Computed values

Formula & Functional & Remark & Formation energy (against Rh(s), CH4(g), H2O(g) and H2(g)) [eV] \\
\hline
Rh(CH$_{3}$)(CO)$_{2}$ adsorbed on the Rh(111) surface & optB88-vdW//rev-vdW-DF2 & the same calculation in rev-vdW-DF2 missed its lab check & 2.84 \\